{"formula": "Eu2CaAs4", "sg": "Fdd2, orthorhombic", "xc": "r2SCAN+rVV10", "volume per atom [Å3/atom]": 25.2}